Simulation summary

0.25 ML O(hcp)/Ru(0001)-(2×2), surface Ru atom (bonded to 9 Ru, and to N of the adsorbate; 1.2 Å below the adsorbate-free surface's top heavy atom) beside intact adsorbed 1,2,4-triazole, at a coverage of 0.99/nm² | r2SCAN ΔSCF on r2SCAN+rVV10 geometries (remark: its lab check passed, but had no case like this) | binding energy Eb of the ruthenium 3d5/2 level with respect to the Fermi energy after calibration to one experimental line: 279.73 eV | Ru 3d5/2 BE shift from the substrate signal: -0.26 eV | ΔBE_initial(Ru 3d5/2) vs. substrate peak: -0.25 eV | Ru 3d5/2 XPS shift due to final-state effects, measured from the substrate's own peak: -0.01 eV